DFT results

HSE06 predicts that the (Ga_As–V_As) defect complex in zinc-blende GaAs (charge 0, spin 1/2, about C1 symmetry, nucleus: As with 4 Ga at 2.40 to 2.51 Å, 3.8 Å from the atom with the most spin) has a ⁷⁵As NQCC of -34.6 MHz, a η_EFG of 0.88, a N↑ − N↓ in the atom's Voronoi cell of 0.057 electrons, a spin-up minus spin-down s occupation in the atom's PAW sphere of 0.004 electrons, a PAW-sphere p spin population of the atom of 0.027 electrons and an atomic d spin population ρ_d (PAW sphere) of 0.001 electrons.